Computed values

NaICl₂ [R3̄m] by DFT-PBE -> density 2.69 g/cm³, energy above competing phases 12 meV/atom, cohesive energy 2.32 eV/atom
Sc₅Mg₂Rh₂Cd₃ [F4̄3m], non-spin-polarized by DFT-r2SCAN -> density 5.29 g/cm³, cohesive energy 3.56 eV/atom, states at Fermi level 0.703 per eV per atom
Li2Si3O7 [C2] by DFT-r2SCAN -> density 2.31 g/cm³, cohesive energy 5.91 eV/atom
PdS₂ [C2/m] by r²SCAN+rVV10 -> density 5.12 g/cm³, cohesive energy 3.83 eV/atom, states at Fermi level 0.01 per eV per atom; vs measured: PdS2 (Pbca): density = 4.91 g/cm³
Ca5Sb3 [P63/mcm] by DFT-PBE -> density 3.77 g/cm³, energy above competing phases -39 meV/atom, cohesive energy 3.20 eV/atom, states at Fermi level 0.17 per eV per atom
orthorhombic CaVO₃ [Pnma] by DFT-r2SCAN -> density 4.33 g/cm³, energy above competing phases -16 meV/atom, cohesive energy 6.08 eV/atom, states at Fermi level 0.31 per eV per atom; vs measured: density = 4.291 g/cm³ (perovskite type, X-ray cell volume)
Ba₂CoMoO₆ [Fm3̄m] by r²SCAN+U -> density 6.56 g/cm³, energy above competing phases -55 meV/atom
Ba5Ta4O15 [P-3m1] by DFT-r2SCAN -> density 7.94 g/cm³, energy above competing phases -41 meV/atom, cohesive energy 6.84 eV/atom
Li₂CaGeO₄ [I4̄2m] by DFT-r2SCAN -> density 3.66 g/cm³, energy above competing phases -15 meV/atom, cohesive energy 5.01 eV/atom
stromeyerite (AgCuS) by DFT-r2SCAN -> density 6.14 g/cm³, energy above competing phases 27 meV/atom, cohesive energy 3.40 eV/atom; vs measured: AgCuS (stromeyerite, Cmcm): density = 6.26 g/cm³
HfAuAl [F4̄3m] by DFT-r2SCAN -> density 11.01 g/cm³, energy above competing phases 20 meV/atom, cohesive energy 5.08 eV/atom
Li₄MnOBr₄ [P3m1] by DFT-r2SCAN -> density 3.71 g/cm³, energy above competing phases 76 meV/atom, cohesive energy 3.47 eV/atom
Th₃U₂Pd₂Pt₁₃ [P4/mmm] by r²SCAN+rVV10 -> density 17.95 g/cm³, energy above competing phases 18 meV/atom, cohesive energy 6.97 eV/atom, states at Fermi level 0.43 per eV per atom
LiPrO₂ [I4/mcm] by DFT-r2SCAN -> density 6.28 g/cm³
Ag₂TeO₃ [P3̄] by DFT-PBE -> density 6.56 g/cm³, energy above competing phases 120 meV/atom, cohesive energy 3.26 eV/atom
Ti₃Rh₅ [Pbam] by DFT-PBE -> density 9.33 g/cm³, energy above competing phases -94 meV/atom, cohesive energy 6.34 eV/atom, states at Fermi level 0.53 per eV per atom
delafossite LuAgO2 [R-3m] by DFT-r2SCAN -> density 8.38 g/cm³, energy above competing phases -4 meV/atom, cohesive energy 5.69 eV/atom
OsIr [Pmma] by DFT-PBE -> density 22.09 g/cm³, energy above competing phases 21 meV/atom, cohesive energy 7.85 eV/atom, states at Fermi level 0.83 per eV per atom
CrO3 [Pnma] by r²SCAN+rVV10 -> density 3.45 g/cm³, energy above competing phases 76 meV/atom, cohesive energy 4.70 eV/atom; vs measured: CrO3 (Ama2): density = 2.74 g/cm³, cohesive energy = 1733.6 kJ/mol, or 4.4919 eV per atom (standard enthalpy of atomisation at 298 K)
LiPuPt [P6₃/mmc] by DFT-PBE -> density 12.81 g/cm³, energy above competing phases 32 meV/atom, cohesive energy 4.02 eV/atom, states at Fermi level 2.51 per eV per atom
Mn₃Ga₄Si₃N₁₀ [C2] by DFT-r2SCAN -> density 5.10 g/cm³, energy above competing phases 35 meV/atom, cohesive energy 5.00 eV/atom
Pr₂CoAlO₆ [C2/m] by DFT-r2SCAN -> density 7.16 g/cm³, energy above competing phases -5 meV/atom
Y₃NiZn₃Si₂ [P6̄2m] by DFT-r2SCAN -> density 5.76 g/cm³, energy above competing phases 28 meV/atom, cohesive energy 4.06 eV/atom, states at Fermi level 0.39 per eV per atom
V2SiO4 [Pmma] by r²SCAN+U -> density 4.36 g/cm³, energy above competing phases 80 meV/atom
K3OCl [R-3c] by DFT-r2SCAN -> density 2.09 g/cm³, energy above competing phases 22 meV/atom, cohesive energy 2.91 eV/atom
Cs2PdBr3Cl [Amm2] by r²SCAN+rVV10 -> density 3.90 g/cm³, energy above competing phases 20 meV/atom, cohesive energy 3.13 eV/atom
GdPd₆Ag [P4/mmm] by DFT-r2SCAN -> density 11.39 g/cm³, energy above competing phases 23 meV/atom, states at Fermi level 0.82 per eV per atom
Ba₂PbSnO₆ [Fm3̄m] by DFT-r2SCAN -> density 7.75 g/cm³, cohesive energy 4.90 eV/atom, states at Fermi level 0.007 per eV per atom
Hf₂TiN₄ [R3m] by DFT-r2SCAN -> density 8.75 g/cm³, energy above competing phases 74 meV/atom, cohesive energy 6.96 eV/atom
Cu₂Al₃AsSe₄ [I4̄m2] by DFT-r2SCAN -> density 4.55 g/cm³, energy above competing phases 13 meV/atom, cohesive energy 3.87 eV/atom
Eu2VI6 [R-3] by DFT-PBE -> density 4.49 g/cm³, energy above competing phases 26 meV/atom, cohesive energy 3.14 eV/atom
ZrVO₃(PO₄) [R3m] by r²SCAN+U -> density 2.62 g/cm³, energy above competing phases -2 meV/atom